formula & space group & system & functional & remark & substitution energy E_sub [eV] \\
\hline
MgRh₂ & Fd3̄m & Rh-site Pt, site fraction 1/16 & PBEsol & - & -0.67 \\
monoclinic Ga2S3 & Cc & Te substituting for S (site 2 of 3), 1 in 18 & TM & doubtful: it includes the strain energy of another functional's geometry & 1.13 \\
L12 MnPt3 & Pm-3m & Bi substituting for Mn, 1 in 8 & r2SCAN & doubtful & 2.19 \\
Ru₂Al₃ & I4/mmm & Ru-site Cr, site fraction 1/10 & PBEsol & - & 1.58 \\
RbBC4N4 & I41/a & Ge substituting for B, 1 in 4 & HSE06 & doubtful: it includes the strain energy of another functional's geometry & 4.75 \\
Ni2ZrGe2 & I4/mmm & Al substituting for Ge, 1 in 10 & HSE06 & - & 0.23 \\
Ba₃In₅ & P6₃/mmc & In-site Pb (3-fold site), site fraction 1/20 & r2SCAN+SOC & doubtful: it includes the strain energy of another functional's geometry & -0.28 \\
Mg2Ga9Al & P4/mmm & Zn substituting for Ga (site 1 of 4), 1 in 18 & LDA & doubtful: it includes the strain energy of another functional's geometry & 0.04 \\
Ga₆Al₂P₇Sb & P1 & Al-site In (next to 2 P and 2 Sb), site fraction 1/4 & BLYP & doubtful: it includes the strain energy of another functional's geometry & 1.31 \\
YCuMnTe3 & Cmcm & Ga substituting for Mn, 1 in 6 & r2SCAN & doubtful: it includes the strain energy of another functional's geometry & 0.67 \\
Pt₃Ag & I4/mmm & Ag-site Mg, site fraction 1/8 & PBEsol & - & -2.28 \\
Sc₂InN₃ & P2/m & In-site Ge, site fraction 1/4 & r2SCAN & - & 1.45 \\
ScSi₂ & C2/c & Sc-site W, site fraction 1/16 & HSE06 & - & 1.11 \\
Zr₆RuTe₂ & P31m & Te-site Br, site fraction 1/6 & r2SCAN & - & 1.51 \\
Cu₂Al₂S₃Te & C2 & Te-site Sb, site fraction 1/4 & HSE06 & doubtful: it includes the strain energy of another functional's geometry & 1.78 \\
Hg₂ZnTe₃ & I4̄m2 & Te-site Bi (next to 4 Hg), site fraction 1/15 & HSE06 & - & 1.70 \\